Simulation summary

When TiMoCS (space group P-6m2, No. 187) is calculated with r²SCAN, the DOS near EF (about ±0.4 eV) is 0.460 states/eV per atom.
We ran r2SCAN+rVV10 on Pd3PAs (space group Pmm2) and found that its DOS near EF (about ±0.4 eV) is 0.622 states/eV per atom.
We ran LDA on a neutral Mn vacancy in Cu2Sb-type MnAlGe (space group P4/nmm) (24-atom cell) and found that its DOS near EF (about ±0.4 eV) is 0.484 states/eV per atom, its degree of spin polarisation around EF is -19.11 %, its total spin moment per cell is 13.71 μ_B and its largest local spin magnetic moment μ_spin is 2.451 μ_B.
When an arsenic dopant on a silicon site (site 2 of 4) in Zr2TiPtSi4 (space group Pm, No. 6) (under -2% of biaxial strain in the (001) plane (on the ordered crystal's own axes), 25% As) is calculated with PBEsol+SOC (remark: doubtful: the average over energy may be far from the value at the Fermi level itself, and can even change the other way), the DOS near EF (about ±0.4 eV) is 0.522 states/eV per atom.
We ran GGA-PBEsol on copper germanium selenide (Cu2GeSe3) (space group Cm, No. 8) and found that its DOS near EF (about ±0.4 eV) is 0.216 states/eV per atom.
When PtSSe (space group P3m1, No. 156) is calculated with PBE+D3(BJ), the DOS near EF (about ±0.4 eV) is 0.213 states/eV per atom.
We ran r2SCAN+SOC on a neutral mercury antisite on the lead site in Ti4HgPbC2 (space group P-6m2, No. 187) (32-atom cell) and found that its DOS near EF (about ±0.4 eV) is 0.446 states/eV per atom.
When a neutral nitrogen interstitial in KCu4Se3 (space group P4/mmm, No. 123) (32-atom cell) is calculated with GGA-PBEsol, the DOS near EF (about ±0.4 eV) is 0.387 states/eV per atom.